With r2SCAN+rVV10, we obtain for AgMg<sub>2</sub>InS<sub>4</sub> (No. 65) a net magnetization of 0.00 μB per atom.